Q: What does r²SCAN give for orthorhombic RuZrPbSrO6 [Pmmm] (on the lattice of BaSrZrRuO6) (remark: doubtful)?
A: The net magnetic moment is 0.20 μB/atom.

Q: What does GGA-PBEsol give for monoclinic Cr3Se4 [C2/m] (no spin)?
A: The volume is 15.5 Å³/atom.

Task: estimate the LDA result for HfZr2Se6 [Immm].
Answer: formation energy -1.04 eV/atom

Task: estimate the GGA-PBEsol result for NaLaZr2O6 [P4/mmm].
Answer: lowest optical phonon at the zone centre (negative if imaginary) -90.12 cm⁻¹

Q: What does MACE-MPA-0 (machine-learned potential) give for hexagonal sodium lithium sulfate [P63]?
A: The formation energy is -1.99 eV/atom.

Task: estimate the GFN1-xTB (tight binding) result for rhombohedral ordered Sn0.125Si0.875 [R3] (on the lattice of GeSi7).
Answer: lowest optical phonon at the zone centre (negative if imaginary) 72.88 cm⁻¹

Task: estimate the PBE+rVV10L result for cubic Fe4ScY [F-43m].
Answer: density of states within about 0.2 eV of the Fermi level 0.822 states/eV per atom, spin polarisation near the Fermi level 11.50 % and largest spin moment on one atom 1.651 μB

Q: What does PET-OMat-S (machine-learned potential) give for monoclinic Ni2TeCS2 [P21]?
A: The shear modulus (Hill average) is 31.23 GPa and the Young's modulus (Hill average) is 82.40 GPa.

Q: What does LDA give for In2Ga3As3Bi2 [R3m] (on the lattice of In2Ga3As3Sb2)?
A: The density of states within about 0.2 eV of the Fermi level is 0.137 states/eV per atom.

Task: estimate the GGA-PBEsol result for ScAsO4 [I-4].
Answer: lowest optical phonon at the zone centre (negative if imaginary) 63.73 cm⁻¹, mean electronic relative permittivity 2.438, long-wavelength refractive index (mean over directions) 1.561 and birefringence (extraordinary less ordinary index) 0.005

Q: What does GGA-PBE give for an ultrathin sheet of WNbTe4 (-1.5% biaxial strain in its plane) (remark: without LO-TO splitting)?
A: The highest zone-center phonon frequency is 266 cm-1.

Q: What does HSE06@PBE give for monoclinic ordered WS1.25Se0.75 [Cm] (Cm order with 40% unlike pairs)?
A: The calculated band gap is 1.27 eV.

Q: What does optB88-vdW give for trigonal PtTiS4 [P-3m1]?
A: The formation energy is -1.05 eV/atom.

Task: estimate the PBE+D3(BJ) result for monoclinic PbSiCl6 [C2] (+2.4% uniaxial strain along [100]).
Answer: lattice constant a 6.845 Å, lattice constant b 11.81 Å, lattice constant c 6.099 Å, density 3.288 g/cm³, mean distance to the nearest neighbour 2.313 Å and shortest distance from Cl to its first shell of neighbours 2.214 Å

Task: estimate the bond-order (force field) result for Cd2ZnTe3 [Imm2] (+0.75% uniaxial strain along [001]).
Answer: volume 31.7 Å³/atom

Q: What does GGA-PBEsol give for PtMn [P4/mmm] (+3% uniaxial strain along [001]) (remark: doubtful: the run may have ended in a false, metastable or unconverged electronic or spin state)?
A: The lattice constant a is 2.714 Å, the lattice constant c is 3.807 Å, the density is 14.81 g/cm³, the mean distance to the nearest neighbour is 2.703 Å, the shortest distance from Mn to its first shell of neighbours is 2.703 Å and the longest distance from Mn to its first shell of neighbours is 2.714 Å.
In the lab, unstrained PtMn (β', CuAu I type (L1_0), P4/mmm) shows a = 2.83 Å (primitive tetragonal cell).

Task: estimate the GGA-PBE result for tetragonal Co8MoNb2Ta [P-4m2].
Answer: formation energy -0.10 eV/atom

Q: What does MACE-MPA-0 (machine-learned potential) give for orthorhombic ZnCd2MgO4 [Amm2] (-1.2% biaxial strain in the (001) plane)?
A: The volume is 14.4 Å³/atom.

Q: What does GGA-PBE give for LaTiBiO6 [P312]?
A: The elastic constant C33 is 140.4 GPa, the elastic constant C44 is 48.45 GPa, the Poisson's ratio (Hill average) is 0.334, the longitudinal speed of sound in a polycrystal is 5.396 km/s, the transverse speed of sound in a polycrystal is 2.696 km/s and the elastic Debye temperature is 367.8 K.

Task: estimate the MACE-MPA-0 (machine-learned potential) result for orthorhombic VHf3CN3 [Amm2] (remark: without LO-TO splitting).
Answer: highest zone-center phonon frequency 575 cm-1

Q: What does PBE+D3(BJ) give for Bi5AsSe3Te3 [P3m1] (remark: doubtful: the k-points may have missed a band edge, or a crossing of bands)?
A: The calculated smallest direct gap is 0.239 eV.

Task: estimate the PBEsol+D3(BJ) result for orthorhombic CdMgS2O8 [Amm2] (remark: doubtful).
Answer: hole mass (harmonic mean over directions) 2.801 m_e

Q: What does r²SCAN give for defect chalcopyrite cadmium aluminum sulfide [I-4] (-1.2% biaxial strain in the (110) plane) (remark: doubtful)?
A: The hole mass (harmonic mean over directions) is 1.437 m_e.

Q: What does GGA-PBEsol give for tetragonal IrRuO4 [P-421m] (+1.5% biaxial strain in the (110) plane)?
A: The density of states within about 0.4 eV of the Fermi level is 0.500 states/eV per atom, the energy relative to the unstrained cell is 9.900 meV/atom and the mean in-plane stress, positive in tension is 10.16 GPa.

Q: What does PBEsol+D3 give for B1 silver(I) chloride (-1.5% uniaxial strain along [110])?
A: The energy relative to the unstrained cell is 0.328 meV/atom and the uniaxial stress, positive in tension is -0.329 GPa.

Task: estimate the r2SCAN+rVV10 result for trigonal MoTaSe4 [P-3m1].
Answer: density of states within about 0.4 eV of the Fermi level 0.334 states/eV per atom

Q: What does GGA-PBEsol give for rhombohedral Zn4PbSe5 [R3m]?
A: The calculated smallest direct gap is 1.126 eV.

Task: estimate the GGA-PBEsol result for tetragonal ordered Hf0.25Zr0.75O2 [P-42m].
Answer: shear modulus (Hill average) 74.87 GPa, Young's modulus (Hill average) 199.1 GPa, elastic constant C11 476.7 GPa, elastic constant C12 130.6 GPa and elastic constant C13 68.30 GPa

Q: What does GGA-PBEsol give for an ultrathin sheet of indium(II) selenide?
A: The ionization energy is 5.44 eV.

Task: estimate the SevenNet-0 (machine-learned potential) result for monoclinic AlGaLa2O6 [C2/m] (+0.5% biaxial strain in the (001) plane).
Answer: energy relative to the unstrained cell 0.558 meV/atom and mean in-plane stress, positive in tension 1.528 GPa

Task: estimate the HSE06@PBE result for monoclinic Ga2AlP3O12 [C2] (+1% uniaxial strain along [010]).
Answer: calculated smallest direct gap 6.652 eV

Q: What does optB86b-vdW give for tetragonal Cu4KSe3 [P4/mmm] (-1.2% uniaxial strain along [100])?
A: The density of states within about 0.2 eV of the Fermi level is 0.409 states/eV per atom.